Calculated properties

monoclinic Ni1 O6 Si2 Sr1 (C2/c), at 600 K by r2SCAN+U => phonon frequency at 50% of cumulative κ_lat (grain size 100 nm) 101 1/cm, phonon frequency at 90% of cumulative κ_lat (grain size 100 nm) 493 1/cm
orthorhombic Ba1 Mn1 Se3 Sr1 (Pnma), at 300 K by r2SCAN+rVV10 => phonon frequency at 50% of cumulative κ_lat (grain size 100 nm) 50 1/cm, phonon frequency at 90% of cumulative κ_lat (grain size 100 nm) 113 1/cm